Simulation summary

Task: estimate the DFT (LDA) result for ordered Cd<sub>0.8</sub>Hg<sub>0.2</sub>S<sub>0.8</sub>Te<sub>0.2</sub> (Imm2) (ε<sub>biax</sub> = -1% in the (001) plane).
Answer: theoretical VBM–CBM gap 0.00 eV

Task: estimate the GW (G0W0 from r2SCAN) result for AgInGa4Te2S2Se4 (P2).
Answer: theoretical VBM–CBM gap 1.52 eV